compound	symmetry	system	theory	result
Sn3Si2Ge	Imm2, #44	biaxially strained by -0.5% in the (001) plane	PBE0-1/3	theoretical lowest direct bandgap 2.161 eV; energy relative to the unstrained structure 0.517 meV atom⁻¹; avg. in-plane stress (+ = tension) -0.606 GPa
Sc2InGaO6	P-3m1, #164	-3% uniaxial deformation along [0001], cell otherwise fixed	mBJ	theoretical lowest direct bandgap 4.314 eV